Computed values

Within r2SCAN, a neutral Ga-on-Sc antisite in Sc6Ga2O (Fm-3m) (36-atom cell, from the pure elements) is found to have a formation energy of 0.4 eV.

An Al_Fe⁰ center in FeCo₃Al₂ (P4/mmm, #123) (24 atoms per supercell, pure elements as reference) was studied in PET-OMat-S (machine-learned potential), where its formation energy equals -1.1 eV.

A neutral Si-on-C antisite in Nb4AuSiC2 (P-6m2) (32-atom cell, from the pure elements) was studied in r2SCAN-L (remark: doubtful: it includes the strain energy of another functional's geometry), where its formation energy equals 3.1 eV.

A Nᵢ⁰ center in Hf₈CN₇ (P2/m, #10) (32 atoms per supercell, pure elements as reference) was studied in AM05 (remark: doubtful: it includes the strain energy of another functional's geometry), where its formation energy equals 1.9 eV.

Within HSE06, a Pb_Sn⁰ center (next to 3 Se) in PbSnSSe (Pm, #6) (32 atoms per supercell, pure elements as reference) (remark: doubtful: it includes the strain energy of another functional's geometry) is found to have a formation energy of -0.2 eV.

A Vac_Se⁰ center in CuAsSe (Pnma, #62) (24 atoms per supercell, pure elements as reference) was studied in HSE06 (remark: doubtful: it includes the strain energy of another functional's geometry), where its formation energy equals 1.9 eV.

A Vac_S⁰ center (site 4 of 6) in Hf₃Zr₂S₆Te₄ (P1, #1) (30 atoms per supercell, pure elements as reference) was studied in optB88-vdW (remark: doubtful: it includes the strain energy of another functional's geometry), where its formation energy equals 4.1 eV.

A neutral H interstitial in CuRhF6 (R-3) (32-atom cell, from the pure elements) was studied in r2SCAN-L (remark: doubtful: it includes the strain energy of another functional's geometry), where its formation energy equals -1.0 eV.

An Oᵢ⁰ center in Fe₇Pt₃Ni₂ (P2/m, #10) (24 atoms per supercell, pure elements as reference) was studied in PBEsol, where its formation energy equals -1.5 eV.

Within WC, a neutral Lu-on-Sr antisite (site 1 of 3) in Sr3Lu4O9 (R3) (32-atom cell, from the pure elements) (remark: doubtful: it includes the strain energy of another functional's geometry) is found to have a formation energy of 1.2 eV.

Within SOGGA11, a Liᵢ⁰ center in zinc-blende MgS (magnesium-rich, 54 atoms/cell) (remark: doubtful: it includes the strain energy of another functional's geometry) is found to have a formation energy of 0.0 eV.

A Vac_P⁰ center (site 1 of 2) in Rb₂P₃ (Fmmm, #69) (phosphorus-rich, 30 atoms/cell) was studied in r2SCAN+D3(BJ), where its formation energy equals 1.5 eV.

A Vac_Cu⁰ center (11-fold site) in Cu₅SnAs (P4/mmm, #123) (28 atoms per supercell, pure elements as reference) was studied in HSE06 (remark: doubtful: it includes the strain energy of another functional's geometry), where its formation energy equals 0.3 eV.

A Vac_Cl⁰ center (6-fold site) in RbCuCl₃ (I4/mmm, #139) (40 atoms per supercell, pure elements as reference) was studied in PBEsol, where its formation energy equals 1.0 eV.

Within HSE06, a Vac_Co⁰ center (next to 1 Pd and 6 Te) in Co₂PdNiTe₆ (R3, #146) (30 atoms per supercell, pure elements as reference) (remark: doubtful: it includes the strain energy of another functional's geometry) is found to have a formation energy of 0.0 eV.

A neutral O interstitial in WMo3C2 (P2) (24-atom cell, from the pure elements) was studied in PBEsol, where its formation energy equals -0.1 eV.

Within PET-MAD-S 1.6 (machine-learned potential), a La_Zn⁰ center in LaZnGa₃ (P1̄, #2) (30 atoms per supercell, pure elements as reference) is found to have a formation energy of -0.3 eV.

A neutral Si-on-Sn antisite in Ti4SnSiN2 (P-6m2) (32-atom cell, from the pure elements) was studied in optPBE-vdW (remark: doubtful: it includes the strain energy of another functional's geometry), where its formation energy equals -0.5 eV.

Within PBEsol, a neutral As vacancy in Y2CuZnAs2O2 (P-4m2) (32-atom cell, from the pure elements) is found to have a formation energy of 1.4 eV.

Within r2SCAN, a Vac_Ir⁰ center (next to 8 Co and 4 Ni) in Ir₂RhCo₄Ni (P4/mmm, #123) (32 atoms per supercell, pure elements as reference) is found to have a formation energy of 1.8 eV.

Within HSE06, a neutral Si vacancy (site 8 of 10) in GeSi13C2 (Cm) (32-atom cell, from the pure elements) (remark: doubtful: it includes the strain energy of another functional's geometry) is found to have a formation energy of 2.1 eV.

A Vac_La⁰ center in L12 LaSn₃ (tin-rich, 32 atoms/cell) was studied in r2SCAN (remark: doubtful: it includes the strain energy of another functional's geometry), where its formation energy equals 0.2 eV.

Within AM05, a neutral Au interstitial in trigonal BaSi2 (P-3m1) (27-atom cell, Ba-rich) (remark: doubtful: it includes the strain energy of another functional's geometry) is found to have a formation energy of 1.2 eV.

Within r2SCAN, a Vac_I⁰ center in K₂TeI₄ (I4/mmm, #139) (28 atoms per supercell, pure elements as reference) is found to have a formation energy of 1.7 eV.

Within PBEsol, a Mg_Ti⁰ center in MgTi₂C (R3̄m, #166) (28 atoms per supercell, pure elements as reference) is found to have a formation energy of 1.9 eV.

Within PBEsol, a Vac_Li⁰ center (12-fold site) in Li₁₀N₃Br (P6̄m2, #187) (28 atoms per supercell, pure elements as reference) is found to have a formation energy of 2.8 eV.

Within MACE-MPA-0 (machine-learned potential), a Fe_Nb⁰ center in NbFeRh₆ (P4/mmm, #123) (32 atoms per supercell, pure elements as reference) is found to have a formation energy of 2.0 eV.

Within PET-OMat-S (machine-learned potential), a neutral Si vacancy (site 3 of 3) in SnGe12Si3 (Pm) (32-atom cell, from the pure elements) is found to have a formation energy of 1.2 eV.

A Vac_Br⁰ center (site 1 of 2) in CaIn₂PbBr₆ (R3, #146) (30 atoms per supercell, pure elements as reference) was studied in PBEsol, where its formation energy equals 3.1 eV.

A Vac_N⁰ center (next to 3 Sc and 3 Ti) in Sc₃Ti₅N₈ (R3̄m, #166) (32 atoms per supercell, pure elements as reference) was studied in PBEsol, where its formation energy equals 3.6 eV.

Within r2SCAN+SOC, a Vac_Sn⁰ center (14-fold site) in Nb₄Sn₃ (I4/mmm, #139) (niobium-rich, 35 atoms/cell) (remark: doubtful: it includes the strain energy of another functional's geometry) is found to have a formation energy of 1.8 eV.

Within HSE06, a Ni_Ga⁰ center in Fe₆NiGaN₂ (Fm3̄m, #225) (40 atoms per supercell, pure elements as reference) (remark: doubtful: it includes the strain energy of another functional's geometry) is found to have a formation energy of -0.8 eV.